Within r2SCAN, a F-on-O substitution in monoclinic hafnia (P2₁/c, #14) (charge +1, on the O site with 3 Hf at 2.04 to 2.14 Å) (remark: such values missed their lab check) is found to have an initial-state O 1s binding-energy shift from the perfect crystal (one atom 2.5 Å from the defect's centre, the lower in value of 2 sorts there) of 0.27 eV, an initial-state O 1s binding-energy shift from the perfect crystal (one atom 2.5 Å from the defect's centre, the higher in value of 2 sorts there) of 0.38 eV, an initial-state O 1s binding-energy shift from the perfect crystal (one atom 2.7 Å from the defect's centre) of 0.24 eV, an initial-state O 1s binding-energy shift from the perfect crystal (mean over 3 atoms 2.8 Å from the defect's centre) of 0.25 eV, an initial-state O 1s binding-energy shift from the perfect crystal (mean over 2 atoms 2.9 Å from the defect's centre) of 0.23 eV and an initial-state O 1s binding-energy shift from the perfect crystal (one atom 3.0 Å from the defect's centre) of 0.25 eV.
Interstitial Cu in alpha-quartz silicon dioxide (P3₂21, #154) (charge +1) was studied in r2SCAN (remark: such values missed their lab check), where its initial-state O 1s binding-energy shift from the perfect crystal (one atom 3.4 Å from the defect's centre) equals 0.85 eV and its initial-state O 1s binding-energy shift from the perfect crystal (one atom 3.5 Å from the defect's centre) equals 0.81 eV.
Interstitial C in monoclinic ZrO2 (P21/c) (charge +2) was studied in r2SCAN (remark: such values missed their lab check), where its initial-state O 1s binding-energy shift from the perfect crystal (one atom 4.4 Å from the defect's centre) equals 0.63 eV.